Q: What does optB88-vdW//rev-vdW-DF2 give for CH<sub>3</sub>CO on Rh(100) (remark: the same calculation in rev-vdW-DF2 missed its lab check)?
A: The formation energy (against CH4(g), H2O(g) and H2(g)) is 1.01 eV.